First-principles data

Calculations on RbKBe2Cl6 (C2/c) with r2SCAN+rVV10 yield a volume per atom of 28.4 Å3/atom. Calculations on PdPtAu₆ (P4/mmm) with r²SCAN yield a volume per atom of 16.9 Å3/atom.